Calculations on TiIrSi (titanium iridium silicide) (Pnma) with PBEsol yield a B0 of 226 GPa.
Calculations on ScBi2Sb (Cmc21) with r2SCAN yield a B0 of 52 GPa.
With PET-MAD-S 1.6 (machine-learned potential), we obtain for the Zr-Ag-Sn compound ZrAgSn (P-62m) (on the lattice of ZrAgAl) a B0 of 184 GPa.
Calculations on Ni2N (dinickel nitride) (Pbcn) with SevenNet-0 (machine-learned potential) (remark: doubtful: it relaxed to a cell whose proportions differ from the given one's by over 8%) yield a B0 of 220 GPa.
Calculations on D022 vanadium trialuminide (I4/mmm) with PBEsol yield a B0 of 127 GPa.
Calculations on K3TeF (Pm-3m) with PBEsol+D3(BJ) yield a B0 of 27 GPa.
Calculations on Al4Te2SeS (R3m) with HSE06+D3(BJ) yield a B0 of 35 GPa.
With MACE-MPA-0 (machine-learned potential), we obtain for Pt2PdTeSe5 (Cm) (remark: doubtful: it relaxed to a cell whose proportions differ from the given one's by over 8%) a B0 of 45 GPa.
With MACE-MPA-0 (machine-learned potential), we obtain for In3SiCP2N (Pm) a B0 of 85 GPa.
With PET-OMat-S (machine-learned potential), we obtain for the Co-Pd compound CoPd3 (P4/nmm) a B0 of 166 GPa.
Calculations on the Lu-Ru-In compound Lu5Ru4In (P4/mmm) with PBEsol yield a B0 of 110 GPa.
With PET-OMat-S (machine-learned potential), we obtain for Al2STe2 (Imm2) a B0 of 19 GPa.
With PET-MAD-S 1.6 (machine-learned potential), we obtain for LaGaSbBi (C2221) a B0 of 51 GPa.
Calculations on Hg2Ga3AlIn2 (Immm) with SevenNet-l3i5 (machine-learned potential) yield a B0 of 37 GPa.
Calculations on CuCd2InS4 (Cm) with MACE-MPA-0 (machine-learned potential) yield a B0 of 52 GPa.
Calculations on InB3AsPSb2 (I212121) with MACE-MPA-0 (machine-learned potential) yield a B0 of 93 GPa.
With WC, we obtain for Li2SrSe2 (lithium strontium selenide) (P-3m1) a B0 of 39 GPa.
With SevenNet-l3i5 (machine-learned potential), we obtain for the Rh-Co-Pt compound Rh21CoPt2 (Immm) a B0 of 264 GPa.
With PET-MAD-S 1.6 (machine-learned potential), we obtain for Cs2Li2HfS4 (cesium lithium hafnium sulfide) (C222) a B0 of 20 GPa.
Calculations on the Ti-Mo-Ni-Al compound TiMoNiAl5 (Pmm2) with PET-OMat-S (machine-learned potential) yield a B0 of 126 GPa.
With rev-vdW-DF2, we obtain for the Ta-Mo compound TaMo (Fd-3m) (on the lattice of WMo) a B0 of 285 GPa.
Calculations on InGaCl6 (indium gallium chloride) (C2) with rev-vdW-DF2 yield a B0 of 19 GPa.
Calculations on Al4SnSb2Se (I-42m) (on the lattice of Ga4SnSb2Se) with PBEsol yield a B0 of 55 GPa.
Calculations on V2MoCrN4 (vanadium molybdenum chromium nitride) (P-6m2) with PBEsol yield a B0 of 364 GPa.